Compound  Symmetry  Theory  Mean electron effective mass [m_e]
PaLa<sub>2</sub>K<sub>2</sub>S<sub>6</sub>  No. 12  r2SCAN+rVV10  3.30